[r2SCAN+rVV10 on rescaled PBEsol geometries] Ir [Fm-3m], solute In on the (111) surface, unreconstructed, with the B step (close-packed, with a triangular microfacet), on the vicinal (332) surface with terraces 12.5 Å wide, one In per 8.1 Å of step (remark: this method missed its lab check): energy gain on moving from the preferred terrace site to the preferred step site (positive if more stable at the step) = 0.62 eV, change in step formation energy per unit length when In moves from a terrace site to a step site = -76 meV/Å, base-10 logarithm of the occupation of the most favourable step site relative to the most favourable terrace site (dilute Boltzmann approximation, 25 °C) = 10.5, base-10 logarithm of the occupation of the most favourable step site relative to the most favourable terrace site (dilute Boltzmann approximation, 200 °C) = 6.6, base-10 logarithm of the occupation of the most favourable step site relative to the most favourable terrace site (dilute Boltzmann approximation, 400 °C) = 4.6
[r2SCAN+rVV10 on rescaled PBEsol geometries] cobalt metal [#225], Si impurity on the (111) surface, unreconstructed stepped (332) surface with 11.3 Å wide terraces separated by close-packed, {111}-microfaceted B steps, one Si every 7.3 Å along the step direction (remark: this method missed its lab check): energy gain on moving from the preferred terrace site to the preferred step site (positive if more stable at the step) = 0.23 eV, change in step formation energy per unit length when Si moves from a terrace site to a step site = -31 meV/Å, base-10 logarithm of the occupation of the most favourable step site relative to the most favourable terrace site (dilute Boltzmann approximation, 25 °C) = 3.9, base-10 logarithm of the occupation of the most favourable step site relative to the most favourable terrace site (dilute Boltzmann approximation, 200 °C) = 2.4, base-10 logarithm of the occupation of the most favourable step site relative to the most favourable terrace site (dilute Boltzmann approximation, 400 °C) = 1.7